Computed values

1. SnPb₄S₄Se (#166), +2% biaxial strain in (0001), no Poisson relaxation: vdW-DF-cx elastic strain energy 7.971 meV/atom, average in-plane normal stress (+ tensile, − compressive) 2.416 GPa
2. Pb₅MgSSe₅ (#10), (001)-plane biaxial strain: +3%: PBEsol elastic strain energy 10.58 meV/atom, average in-plane normal stress (+ tensile, − compressive) 2.062 GPa
3. 3R β-CuCNS (#160), uniaxial [112̄0] strain of +2%: MACE-MPA-0 (machine-learned potential) elastic strain energy 0.524 meV/atom, axial stress under uniaxial loading (tensile positive) 0.471 GPa
4. Cs2PdH4 (P42/mnm), +3.6% uniaxial strain along [001], other dimensions held: PET-OMAD-S (machine-learned potential) elastic strain energy 1.606 meV/atom, axial stress under uniaxial loading (tensile positive) 0.559 GPa
5. Al₂BAs₃ (#156), uniaxial [0001] strain of -0.5%: PBEsol elastic strain energy 0.279 meV/atom, axial stress under uniaxial loading (tensile positive) -0.864 GPa
6. InNaRb₂I₄ (#10), (100)-plane biaxial strain: -0.75%: PBEsol elastic strain energy 0.224 meV/atom, average in-plane normal stress (+ tensile, − compressive) -0.114 GPa
7. HgCd₃STe₃ (#156), uniaxial [112̄0] strain of -1.5%: LDA elastic strain energy 0.828 meV/atom, axial stress under uniaxial loading (tensile positive) -0.589 GPa
8. In2Ga2BAs5 (I-4m2), +4.5% uniaxial strain along [110], other dimensions held: GAM elastic strain energy 12.47 meV/atom, axial stress under uniaxial loading (tensile positive) 3.665 GPa
9. GaHg₂AgS₄ (#121), +2% biaxial strain in (001), no Poisson relaxation: PET-OMat-S (machine-learned potential) elastic strain energy 6.711 meV/atom, average in-plane normal stress (+ tensile, − compressive) 2.102 GPa
10. NbLaBa₂O₆ (#12), +2% [010] uniaxial strain, lateral dimensions fixed: r2SCAN+D3(BJ) elastic strain energy 3.947 meV/atom, axial stress under uniaxial loading (tensile positive) 3.873 GPa
11. In2GaAlP3Sb (Cm), +2% biaxial strain in the (001) plane, other dimensions held: PET-OMAD-S (machine-learned potential) elastic strain energy 8.325 meV/atom, average in-plane normal stress (+ tensile, − compressive) 2.578 GPa
12. GaIn₃N₂As₂ (#8), (010)-plane biaxial strain: -1%: r2SCAN elastic strain energy 2.291 meV/atom, average in-plane normal stress (+ tensile, − compressive) -1.864 GPa
13. K₅H₄F (#166), under +2.4% shear between [0001] and [112̄0]: AM05 elastic strain energy 0.490 meV/atom, shear stress 0.297 GPa
14. CoPd3 (P4/mmm), +1% biaxial strain in the (001) plane: MEAM (force field) elastic strain energy 2.106 meV/atom, average in-plane normal stress (+ tensile, − compressive) 2.369 GPa
15. chalcostibite copper antimony disulphide (#62), -2.4% biaxial strain in (001), no Poisson relaxation: PET-OMat-S+D3(BJ) (machine-learned potential) elastic strain energy 10.46 meV/atom, average in-plane normal stress (+ tensile, − compressive) -3.686 GPa
16. MgGa2Se3Te (P1), -0.75% uniaxial strain along [010]: r2SCAN elastic strain energy 0.163 meV/atom, axial stress under uniaxial loading (tensile positive) -0.255 GPa
17. AcCsF₄ (#123), uniaxial [001] strain of +3%: r2SCAN elastic strain energy 3.831 meV/atom, axial stress under uniaxial loading (tensile positive) 1.939 GPa
18. Mg₂Ge₂PBi₃ (#5), under +2.25% shear between [001] and [010]: r2SCAN elastic strain energy 0.902 meV/atom, shear stress 0.429 GPa
19. 3R-CuYO₂, +2% [112̄0] uniaxial strain, lateral dimensions fixed: PBEsol elastic strain energy 3.451 meV/atom, axial stress under uniaxial loading (tensile positive) 3.616 GPa
20. Mg₂CaP₂ (#164), uniaxial [0001] strain of -2.4%: PBEsol+D3(BJ) elastic strain energy 3.629 meV/atom, axial stress under uniaxial loading (tensile positive) -2.210 GPa
21. Ba₄Ge₃O₁₀ (#139), uniaxial [110] strain of -1.5%: optPBE-vdW elastic strain energy 2.390 meV/atom, axial stress under uniaxial loading (tensile positive) -3.546 GPa
22. Pt3Au6ZnHg2 (Cmm2), +1% biaxial strain in the (100) plane: PET-OMat-S (machine-learned potential) elastic strain energy 0.749 meV/atom, average in-plane normal stress (+ tensile, − compressive) 0.663 GPa
23. GeSe₂ (germanium(IV) selenide) (#122), (110)-plane biaxial strain: +1.5%: PBEsol elastic strain energy 1.340 meV/atom, average in-plane normal stress (+ tensile, − compressive) 0.535 GPa
24. Cd₄K₂RbCsAs₄ (#12), uniaxial [001] strain of -1.2%: r2SCAN elastic strain energy 1.020 meV/atom, axial stress under uniaxial loading (tensile positive) -0.857 GPa